Formula  System  Theory  Remark  Initial-state Ga 1s core-level binding energy shift relative to the Ga average in the defect-free film [eV]  Change in the atom's initial-state Ga 1s binding energy on introducing the defect [eV]
amorphous In-Ga-O with In:Ga = 1:2  Ga atom (bonded to 4 O; 3.92 Å from the defect) at an O vacancy (charge 0; the missing O was bonded to 2 In and 2 Ga; nearest metals In at 1.8 Å, Ga at 2.1 Å, Ga at 2.1 Å, In at 2.6 Å and Ga at 3.3 Å)  DFT-r2SCAN  not checked against measurements; a learned potential made the glass; with the core hole its sign may differ  0.09  0.09
amorphous Ga-Zn-O with Ga:Zn = 1:1  Ga atom (with a share of the trapped electrons; neighbours O at 1.87, 1.92 and 2.12 Å; nearest metal Ga at 2.59 Å; 4.32 Å from the defect) at interstitial H (charge -1; as a hydroxyl; nearest metals Zn at 2.2 Å, Zn at 2.4 Å, Ga at 2.5 Å, Ga at 3.0 Å and Ga at 3.0 Å)  DFT-r2SCAN  not checked against measurements; a learned potential made the glass; metals trap two of the electrons; includes a lasting rearrangement of the glass; without the cell's charged background, about 0.2 eV higher per unit of positive charge; with the core hole its sign may differ  0.53  0.17